Simulation summary

- non-crystalline InGaZnO4, H atom (neighbours In at 1.73 Å (which has 4 O), Ga at 1.89 Å (4 O); nearest O at 2.35 and 2.48 Å) at interstitial H (charge -1; as H on metal; nearest metals In at 1.7 Å, Ga at 1.9 Å, Ga at 2.9 Å, In at 3.4 Å and In at 3.5 Å): LAK on r2SCAN geometries (remark: such values missed their lab check, which had only other elements; a learned potential made the glass; usually not the lowest form at this charge) ²H QCC (C_Q) 0.096 MHz, EFG asymmetry parameter η 0.05